Simulation summary

AgHgS [C2/m] / r2SCAN (remark: doubtful: two programs disagree under PBEsol) / mean distance to the closest neighbouring atom 2.403 Å
Zr3TiWSi3 [P-6c2], neutral Si interstitial, 32-atom cell, from the pure elements / HSE06 (remark: doubtful: it includes the strain energy of another functional's geometry) / E_form 0.2 eV
Ba2Sr2Cu [P4/mmm], neutral Ba vacancy (12-fold site), 30-atom cell / r²SCAN+rVV10 / density of states within about 0.4 eV of the Fermi energy 1.042 states/eV per atom
In2AlAs2Sb(010) surface [Cm], 8.6 Å film / HSE06 / calculated band gap 1.6 eV
Ta4Ga2N(100) surface [Pbam], 3.6 Å film / HSE06 / calculated band gap 0.0 eV
MgLaPd4In2 [R-3m], Li substituting for Mg, 1 in 4 / r2SCAN / substitution energy 0.3 eV
BaSrW2O8 [I-4m2], (100) surface, 11.8 Å film / PBEsol / surface energy γ 0.3 J/m²
MgPtIn4 [I4/mcm], (100) surface, 3.4 Å film / vdW-DF2 (remark: doubtful) / density of states within about 0.2 eV of the Fermi energy 0.535 states/eV per atom
CuAu-type NbIr(101) surface, 9.1 Å film / PBEsol (remark: doubtful: the cells may differ in a second way, such as a distortion that only some of them made, so their differences needn't come from the stated change) / workfunction 4.7 eV
CrPt2Al4 [C2/m], Si at the Al position (11-fold site), 1 in 24 / HSE06 (remark: doubtful) / total spin magnetic moment of the cell 0.076 Bohr magnetons
ZrIn2Al(100) surface [I4/mmm], 6.2 Å film / PBEsol / workfunction 4.3 eV
KGeCl3 [P-1] / HSE06 / calculated widest DOS gap near the Fermi level E_F 4.552 eV / calculated HOMO-LUMO gap 4.552 eV
Hf4Sb2AsP(11-20) surface [P-3m1], 5.7 Å film / PBEsol / surface energy γ 1.7 J/m²
Ti3Ru2Au(110) surface [P4/mmm], 8.6 Å film / r2SCAN / density of states within about 0.2 eV of the Fermi energy 0.847 states/eV per atom
MgSn2O3 [Pmmn] / rVV10 / directionally averaged hole effective mass (harmonic mean) 0.804 m0
Sc3GeN2 [P63/mmc], neutral vacant Sc site (6-fold site), 36-atom cell, from the pure elements / HSE06 (remark: doubtful: it includes the strain energy of another functional's geometry) / E_form 4.4 eV